DFT results

CsKO (C2/m) by PBEsol => electron band mass 0.38 m₀
Au<sub>3</sub>In<sub>5</sub>Sb (Imm2) by HSE06 => average DOS within approximately ±0.2 eV of the Fermi level 0.268 states/eV per atom